When tetragonal Mo₄NNb₄O₁₉ [#107] is calculated with PBEsol+DMFT, the largest long-lived d-shell local moment in the paramagnetic state is 0.241 μB and the instantaneous d-shell moment (maximum over sites) is 1.574 μB.
When orthorhombic MoNbTe₈V₂ [#25] is calculated with PBEsol+DMFT, the largest long-lived d-shell local moment in the paramagnetic state is 0.830 μB and the instantaneous d-shell moment (maximum over sites) is 2.031 μB.
We ran PBEsol+DMFT on tetragonal RuTa₄ [#87] and found that its largest long-lived d-shell local moment in the paramagnetic state is 0.082 μB, its instantaneous d-shell moment (maximum over sites) is 1.509 μB and its mass enhancement m*/m is 1.015.
We ran PBEsol+DMFT on tetragonal Al₂CoMn₂Ni₂Pt [#115] and found that its largest long-lived d-shell local moment in the paramagnetic state is 3.383 μB and its instantaneous d-shell moment (maximum over sites) is 3.567 μB.